DFT results

Crystal, Case, Method, Ga-N Wiberg bond order (bond to the leaving group), Intrinsic atomic orbital charge on the central Ga [e], Intrinsic atomic orbital charge on the leaving N [e]
second transition state in the aqueous cleavage of the Ga-N bond of [Ga(OH)3-NH2]⁻ (a cluster model of GaN in an alkali) by HF with H3O⁺, "3 further explicit waters, etchant at 1 mol/L, its parts already together, a path on which the metal first binds the new group; at this point: Ga-N breaks", ωB97M-V/SMD//B3LYP-D4, 0.11, 1.40, -0.83